DFT results

Compound; Case; Functional; Remark; Result
(111) surface of silicon with every outermost atom terminated by a single bromine atom; etch step (*Si)3SiBr + H2O(g) → (*Si)2SiBr(OH) + *SiH (H2O breaking the Si-Si back bond), in-plane cell area of 1.15 nm²; RPBE//r²SCAN+rVV10; "r2SCAN+rVV10 missed its lab check on barriers; a higher saddle may lie on the way"; "intrinsic activation barrier (referenced to the adsorbed reactants) 3.22 eV; transition state energy E_TS referenced to the free reactants 3.26 eV; activation energy of the reverse reaction 1.74 eV; overall barrier height (largest energy of any state relative to any preceding state) 3.26 eV"
α-cristobalite SiO₂(101) at a surface fluorine density of 4.9 nm⁻²; ligand transfer F* + SiHCl(CH3)2 → Cl* + SiHF(CH3)2, which hands Cl to a top Si atom (originally bonded to 3 O and 1 F), cell area 1.63 nm²; ωB97M-V//r²SCAN+rVV10 with a CCSD(T) cluster correction; r2SCAN+rVV10 missed its lab check on barriers; "ΔE‡ relative to the adsorbed state 2.07 eV; apparent activation barrier relative to the separated reactants 1.66 eV; barrier for the reverse step, starting from the adsorbed products 1.79 eV; overall barrier including desorption (largest rise from any state to a later one) 2.07 eV"